We ran HSE on BiNa3S4 (#217) and found that its formation energy is -0.7 eV atom⁻¹.
We ran PET-OMAD-S (machine-learned potential) on Al4PAs2Sb (#82) and found that its formation energy is -0.4 eV atom⁻¹.
We ran GGA-PBEsol on ZnCa4O5 (#79) and found that its formation energy is -2.7 eV atom⁻¹.
When In2Pt3Zr2 (#166) is calculated with GGA-PBEsol, the formation energy is -0.7 eV atom⁻¹.
When Os2TiSi (#225) is calculated with PET-MAD-S 1.6 (machine-learned potential), the formation energy is -0.7 eV atom⁻¹.
When AlV3Nb2 (#166) is calculated with r²SCAN-L (remark: doubtful: it includes the strain energy of another functional's geometry), the formation energy is -0.2 eV atom⁻¹.
We ran optPBE-vdW on CuInSe2 (#166) and found that its formation energy is -0.3 eV atom⁻¹. In experiments on CuInSe2 (I-42d), the formation enthalpy is -200 kJ/mol, or -0.52 eV/atom.
When CdZnK2STe2 (#8) is calculated with GGA-PBEsol, the formation energy is -0.8 eV atom⁻¹.
When Co3MoSi4 (#146) is calculated with RPA@r²SCAN, the formation energy is -0.3 eV atom⁻¹.
When Bi2TeSe2 (#12) is calculated with BEEF-vdW, the formation energy is -0.4 eV atom⁻¹. When Bi2TeSe2 (R-3m) is measured, the formation enthalpy is -128 kJ/mol.
When SnRhAgS4 (#74) is calculated with PET-OMAD-S (machine-learned potential), the formation energy is -0.5 eV atom⁻¹.
We ran LDA on Ba2GaO3Cl (P4/nmm) (remark: doubtful: it includes the strain energy of another functional's geometry) and found that its formation energy is -2.8 eV atom⁻¹.
When AlHgSe (#187) is calculated with r²SCAN, the formation energy is -0.5 eV atom⁻¹.
We ran PET-OMat-S (machine-learned potential) on LiNa2AsSe4 (#82) and found that its formation energy is -0.7 eV atom⁻¹.
When VNbTaN3 (#174) is calculated with optB88-vdW (remark: doubtful: it includes the strain energy of another functional's geometry), the formation energy is -1.2 eV atom⁻¹.
We ran vdW-DF-cx on Ag4SiGeTe6 (#8) (remark: doubtful: it includes the strain energy of another functional's geometry) and found that its formation energy is 0.1 eV atom⁻¹.
When Ag2GaBSeS3 (P1) is calculated with r²SCAN, the formation energy is -0.5 eV atom⁻¹.
We ran r²SCAN on ZnMgHg4SeTe5 (#8) and found that its formation energy is -0.4 eV atom⁻¹.
When Sc3BiSeTe5 (Cm) is calculated with r²SCAN+SOC (remark: doubtful: it includes the strain energy of another functional's geometry), the formation energy is -1.2 eV atom⁻¹.
We ran r²SCAN on SrMoO4 (I41/amd) and found that its formation energy is -2.7 eV atom⁻¹. Experiment gives SrMoO4 (I41/a) a formation enthalpy of -1544 kJ/mol.
When Sn5Pb2Si3 (R3m) is calculated with HSE, the formation energy is 0.3 eV atom⁻¹.
When HfCuScS4 (#74) is calculated with PET-OMAD-S (machine-learned potential), the formation energy is -1.5 eV atom⁻¹.
When ZrHfSi4C6 (#8) is calculated with SCAN+rVV10 (remark: doubtful: it includes the strain energy of another functional's geometry), the formation energy is -0.2 eV atom⁻¹.
When Al3InSc4N8 (#160) is calculated with r²SCAN+D3(BJ) (remark: doubtful: it includes the strain energy of another functional's geometry), the formation energy is -1.6 eV atom⁻¹.
When TiHfPb2Se6 (#2) is calculated with GGA-PBEsol, the formation energy is -0.8 eV atom⁻¹.
When K3Ag3As2 (R-3m) is calculated with r²SCAN+D4, the formation energy is -0.4 eV atom⁻¹.
We ran rev-vdW-DF2 on SnHfSe2Te2 (#164) and found that its formation energy is -0.7 eV atom⁻¹.
We ran rev-vdW-DF2 on Al4PtGe (#123) and found that its formation energy is -0.5 eV atom⁻¹.
We ran PET-OMAD-S (machine-learned potential) on AuSc2Mg (#225) and found that its formation energy is -0.4 eV atom⁻¹.
When Au6BSn2 (#225) is calculated with AM05, the formation energy is 0.1 eV atom⁻¹.
When Mn2YGeSi (#107) is calculated with r²SCAN (remark: doubtful: it includes the strain energy of another functional's geometry), the formation energy is -0.6 eV atom⁻¹.
When AgYSr2Te4 (#10) is calculated with SevenNet-l3i5 (machine-learned potential), the formation energy is -1.3 eV atom⁻¹.